Compound	Space group	System	Functional	Remark	Result
CaPb4Se5	I4/m	-	SG4	doubtful: it includes the strain energy of another functional's geometry	ΔHf -0.80 eV/atom
Mo3Ti4	R-3m	-	GGA-PBEsol	-	atomic volume 15.6 Å³/atom
Ga3In4Sr	P4/mmm	substitutional lithium on the gallium site (5-fold site), 1-in-12 replacement	GGA-PBEsol	-	electronic density of states near the Fermi level (within about 0.4 eV) 0.344 states/eV per atom
Al5Sb3Te3	Pmm2	-	r²SCAN	-	cell parameter a 4.301 Å; b 12.90 Å; lattice parameter c 6.162 Å